Computed values

rev-vdW-DF2 with spin-orbit coupling predicts that antiparallel bilayer SnS2 with AbC AcB stacking (biaxial strain of -2%, stacking sequence read from the bottom up, capital letters denote anions) (remark: not checked against measurements) has a VBM vs. upper vacuum level (at 0.27 of Γ→M) of -6.727 eV, a wavefunction weight on layer 1 from the bottom at the valence band edge Ev of 57 %, a wavefunction weight on layer 2 from the bottom at the valence band edge Ev of 43 %, a CBM at M vs. vacuum (top surface) of -5.443 eV, a CBM weight on layer 1 from the bottom of 38 % and a CBM weight on layer 2 from the bottom of 62 %. r²SCAN+rVV10 predicts that the reaction GeH3SiH3(g) → GeH3* + SiH3* (dissociative adsorption) at two bonded surface atoms (bare Si and bare Si) on Si(110) with all other surface sites terminated by H (simulation box cross-sectional area: 1.25 nm2) (remark: this method missed its lab check on barriers; a lower path may exist) has a transition-state energy above the adsorbed reactants of 0.68 eV, a ΔE‡ relative to separated reactants of 0.10 eV, an activation barrier for the reverse reaction of 2.69 eV and a maximum cumulative rise in energy from any state to a later one on the reaction profile, net of any dips of 0.68 eV. r²SCAN+rVV10 predicts that H2 adsorbed on a full inhibitor layer of aniline (bound by aniline → C6H6N* + ½ H2; 4.5 per nm²) on pristine TiN(100) (1.78 nm² of surface per supercell) (remark: this method missed its lab check on layers' densities and losses) has an adsorption energy of the intact molecule, negative when bound of -0.25 eV. ωB97X-D3(BJ) predicts that gaseous TiBr2⁻ (quartet, anion of: titanium dibromide) (remark: a ground state's spin is unsure) has an ω_1 (harmonic, 4 modes in ascending order) of 31 cm^-1, an ω_2 (harmonic, 4 modes in ascending order) of 32 cm^-1, an ω_3 (harmonic, 4 modes in ascending order) of 159 cm^-1 and an ω_4 (harmonic, 4 modes in ascending order) of 308 cm^-1. r²SCAN+rVV10 predicts that a free-standing (101) film of 5 cation layers cut from tetragonal (P42/nmc) HfO2 (indexed on a 3.6 × 3.6 × 5.2 Å cell, with 4 H2O taken up on each face per 45 Å² cell) (remark: not checked against measurements; it may have no barrier to the lower form; some molecules are loosely bound and turn easily; sensitive to the arrangement of H; only metastable) has a cation interlayer relaxation Δd_1,2 vs. bulk (counted from the higher-E_vac surface) of 0.7 %, a cation interlayer relaxation Δd_2,3 vs. bulk (counted from the higher-E_vac surface) of 0.3 %, a cation interlayer relaxation Δd_3,4 vs. bulk (counted from the higher-E_vac surface) of 0.2 % and a cation interlayer relaxation Δd_4,5 vs. bulk (counted from the higher-E_vac surface) of 0.2 %. ωB97M-V//ωB97X-D3(BJ) gives the gas-phase dissociative ionization e⁻ + ZrF(OH)2 → ZrF(OH) + OH⁺ + 2 e⁻ (remark: not checked against measurements; a ground state's spin is unsure) a thermodynamic threshold (T = 0 K) of 18.73 eV. transition-state theory with Eckart tunneling on ωB97M-V//ωB97X-D3(BJ) predicts that the gas-phase reaction CH3CH2OH + Si(OCH3)(OSiH3)3 → CH3OH + Si(OSiH3)3(OCH2CH3) (second reactant: a molecular model of a methoxy group; surface modeled: silica) (remark: not checked against measurements) has a log10 of the reaction efficiency k/k_coll at 100 °C in the high-pressure limit of -17.9, a log10 of the reaction efficiency k/k_coll at 200 °C in the high-pressure limit of -15.8, a log10 of the reaction efficiency k/k_coll at 300 °C in the high-pressure limit of -14.3 and a log10 of the reaction efficiency k/k_coll at 400 °C in the high-pressure limit of -13.2. rev-vdW-DF2 predicts that Si-terminated IrSi(011) slab (axes b < a < c) carrying adsorbed CNH has a closest C(ads)–Ir(surf) contact of 2.00 Å, a closest C(ads)–Si(surf) contact of 2.39 Å, a closest N(ads)–Si(surf) contact of 1.88 Å, an adsorbate C–N bond length of 1.32 Å and an adsorbate N–H bond length of 1.03 Å. CCSD(T)//ωB97X-D3(BJ) predicts that the gas-phase DEA reaction CrBr3 + e⁻ → CrBr2⁻ + Br (remark: not checked against measurements; some of this molecule's thresholds have a large triples correction) has a thermodynamic threshold (T = 0 K) of -0.44 eV. PBE0-D3(BJ)//ωB97X-D3(BJ) gives gaseous ZrCp2Me (name: bis(cyclopentadienyl)(methyl)zirconium) (remark: not checked against measurements) a vertical ionisation energy (VIE) of 5.72 eV and an adiabatic IP of 5.69 eV. LAK on r²SCAN geometries gives an O atom (of a hydroxyl; neighbours Ga at 2.09 Å (which has 5 O), Ga at 2.10 Å (5 O), Zn at 2.15 Å (4 O); H at 0.968 Å; 0.97 Å from the defect) at interstitial H (charge +1; as a hydroxyl; nearest metals Ga at 2.4 Å, Ga at 2.5 Å, Ga at 2.5 Å, Ga at 2.6 Å and Zn at 2.8 Å) in amorphous InGaZnO4 with a low mass density of 5.24 g cm⁻³ (remark: such values missed their lab check; a learned potential made the glass) a NQCC C_Q for ¹⁷O of -6.25 MHz and a quadrupolar asymmetry of 0.57. ωB97M-V//r²SCAN+rVV10 gives the reaction O-SiMe3* + H2O → O-H* + SiMe3(OH) (inhibitor's displacement; following O-H* + SiMe3(NMe2) → O-SiMe3* + HNMe2; the grafted Si is bonded to one O of the surface) on hydroxylated α-Al2O3(0001), with 15.3 bridging OH per nm² (1.37 nm² cell) (remark: not checked against measurements) an E_ads of the unreacted molecule (negative = bound) of -0.62 eV and a reaction energy for the lowest-energy site found, between separated reactants and separated products of 0.17 eV. rev-vdW-DF2//r²SCAN+rVV10 predicts that the removal of one surface atom as H2O(g) on rearranged form of amorphous SiO2 with F, after adsorbing 1.4 HF per nm² (1.45 nm² cell) (remark: not checked against measurements; a rebuilt layer, which a real surface needn't reach; an upper bound; one patch of a glass that a learned potential made) has a removal energy at the easiest site found, with any ligands taken from the surface of 5.43 eV. B2GP-PLYP-D3(BJ)//ωB97X-D3(BJ) predicts that the splitting of a free IrI4 molecule into neutral IrI3 and I fragments (remark: not checked against measurements; a ground state's spin is unsure) has a BDE at 0 K of 2.13 eV. LAK on r²SCAN geometries gives a Zn atom (bonded to 4 O; 3.93 Å from the defect) at an O vacancy holding two H (charge 0; as two H on metals; the missing O was bonded to 1 In and 3 Zn; nearest metals Zn at 2.0 Å, Zn at 2.1 Å, In at 2.4 Å, Zn at 2.6 Å and Zn at 2.6 Å) in amorphous InZnO_x (In/Zn = 1/5) (remark: such values missed their lab check; a learned potential made the glass; the sign means little, as η is near 1) a ⁶⁷Zn quadrupole coupling constant (C_Q) of 14.8 MHz. r²SCAN+rVV10//rev-vdW-DF2 gives the reaction Ru(acac)2* + O* → Ru(acac)* + CH3C(O)2CHC(CH3)O* on Ru(10-15) (acac: acetylacetonate) (remark: the same calculation in rev-vdW-DF2 missed its lab check; a much lower path may exist) an activation barrier from reactants adsorbed at infinite separation of 2.51 eV.